| compound | symmetry | system | theory | remark | result |
|---|---|---|---|---|---|
| GaCr6As | Pm-3 | - | LAK | - | density of states within about 0.4 eV of the Fermi level 0.710 states/eV per atom |
| Al9Y2La | C2/m | neutral Al vacancy (V_Al) (site 3 of 3), 36-atom cell | r2SCAN | - | density of states within about 0.4 eV of the Fermi level 0.469 states/eV per atom |
| SrNb7O9 | P4/mmm | neutral O vacancy (site 2 of 4), 34-atom cell | r2SCAN | - | density of states within about 0.4 eV of the Fermi level 0.298 states/eV per atom |
| NiRuGe4 | Fmmm | - | HSE06 | - | density of states within about 0.4 eV of the Fermi level 0.320 states/eV per atom |
| Ti3Ta3Ge4 | Amm2 | - | LDA | - | density of states within about 0.4 eV of the Fermi level 0.413 states/eV per atom |
| B2 NiAl | Pm-3m | Mo substituting for Al, 1 in 16 | optB86b-vdW | - | density of states within about 0.4 eV of the Fermi level 0.543 states/eV per atom |
| Al3MnSc3Si2 | P31m | neutral Si antisite on the Al site (Si_Al), 27-atom cell | GAM | not the ground state | density of states within about 0.4 eV of the Fermi level 0.579 states/eV per atom; spin polarisation near the Fermi level -30.09 %; net spin moment of the cell 7.427 μB; largest spin moment on one atom 3.012 μB |
| Ga2AuLa | R-3m | neutral La vacancy (V_La), 32-atom cell | r2SCAN | - | density of states within about 0.4 eV of the Fermi level 0.463 states/eV per atom |
| Bi5Y6Te | C2/m | - | r2SCAN+D3(BJ) | - | density of states within about 0.4 eV of the Fermi level 0.211 states/eV per atom |
| TiVN | P3m1 | neutral N vacancy, 27-atom cell | BEEF-vdW | - | density of states within about 0.4 eV of the Fermi level 0.672 states/eV per atom |
| Pt2RhMg3 | P-3m1 | Cd-for-Mg substitution (Cd_Mg) (next to 4 Pt and 4 Rh), 1 in 24 | HSE06 | - | density of states within about 0.4 eV of the Fermi level 0.175 states/eV per atom |
| Mo3TiSe2Te6 | P3m1 | - | LDA | - | density of states within about 0.4 eV of the Fermi level 0.330 states/eV per atom |
| HfVMn4 | F-43m | Ta substituting for Hf, 1 in 4 | r2SCAN | doubtful | density of states within about 0.4 eV of the Fermi level 0.800 states/eV per atom; spin polarisation near the Fermi level 25.61 %; net spin moment of the cell 22.12 μB; largest spin moment on one atom 2.395 μB |
| NiYSi | I41md | Cu-for-Ni substitution (Cu_Ni), 1 in 10 | HSE06 | - | density of states within about 0.4 eV of the Fermi level 0.489 states/eV per atom |
| AlZr3C2 MAX phase | - | - | vdW-DF-cx | - | density of states within about 0.4 eV of the Fermi level 0.308 states/eV per atom |
| NbZr4C2N3 | R3m | Sn-for-Zr substitution (Sn_Zr) (site 2 of 4), 25% Sn | r2SCAN+SOC | - | density of states within about 0.4 eV of the Fermi level 0.197 states/eV per atom |
| Ga3Sc10Sb3 | P-62m | neutral interstitial Sb (Sb_i), 32-atom cell | r2SCAN | - | density of states within about 0.4 eV of the Fermi level 0.762 states/eV per atom |
| Nb3B2 | P4/mbm | - | HISS | - | density of states within about 0.4 eV of the Fermi level 0.216 states/eV per atom |
| MgY3O | R-3m | Pb substituting for Mg, 1 in 7 | HSE06 | - | density of states within about 0.4 eV of the Fermi level 0.453 states/eV per atom |
| AuLa2Ge | P4/mmm | neutral Ge vacancy (V_Ge), 32-atom cell | BLYP | - | density of states within about 0.4 eV of the Fermi level 0.906 states/eV per atom |
| Sc4SiTe3 | P2/c | - | MS-B86bl | - | density of states within about 0.4 eV of the Fermi level 0.433 states/eV per atom |
| AgLi4Lu | P6/mmm | - | PBEsol | - | density of states within about 0.4 eV of the Fermi level 0.601 states/eV per atom; shear modulus (Hill average) 10.91 GPa; Young's modulus (Hill average) 29.27 GPa; highest zone-centre vibration of the computed cell 397.4 cm⁻¹; Poisson's ratio (Hill average) 0.342 |
| ordered Sn0.25Ge0.75 | C2 | neutral Ge vacancy (V_Ge) (site 5 of 5), 36-atom cell | r2SCAN | - | density of states within about 0.4 eV of the Fermi level 0.187 states/eV per atom |
| Ag2Pd9Nb | P4/mmm | Li-for-Ag substitution (Li_Ag), 1 in 4 | SOGGA | - | density of states within about 0.4 eV of the Fermi level 0.825 states/eV per atom |
| Mg2Ag5Cu | Pbam | Au substituting for Mg, 1 in 8 | optB86b-vdW | - | density of states within about 0.4 eV of the Fermi level 0.282 states/eV per atom |
| SnNi4Y2Ge3 | P-4m2 | neutral interstitial Ge (Ge_i), 30-atom cell | rVV10 | - | density of states within about 0.4 eV of the Fermi level 0.539 states/eV per atom |
| NbHf3Sc2N6 | C2/m | neutral Sc antisite on the Hf site (Sc_Hf) (site 2 of 2), 36-atom cell | HISS | - | density of states within about 0.4 eV of the Fermi level 0.203 states/eV per atom |
| δ-HfN | - | - | PBEsol | - | density of states within about 0.4 eV of the Fermi level 0.305 states/eV per atom |
| ScNi4Zn | F-43m | neutral Zn-on-Ni antisite, 24-atom cell | r2SCAN | - | density of states within about 0.4 eV of the Fermi level 0.655 states/eV per atom |
| Al2LaC2 | P-3m1 | - | MS-PBEl | - | density of states within about 0.4 eV of the Fermi level 0.237 states/eV per atom |
| Ga2Ba5Sb | Fmmm | neutral Ba vacancy (V_Ba) (site 1 of 3), 32-atom cell | HSE06 | - | density of states within about 0.4 eV of the Fermi level 0.775 states/eV per atom |
| ordered PtSe1.8Te0.2 | P1 | neutral Se vacancy (V_Se) (site 2 of 9), 30-atom cell | rVV10 | - | density of states within about 0.4 eV of the Fermi level 0.340 states/eV per atom |